Computed values

Ti2TaCr in P4/mmm by DFT (PBEsol) => DOS within ~0.2 eV of EF 1.423 states/eV per atom, average Fermi velocity 3.263 10⁵ m/s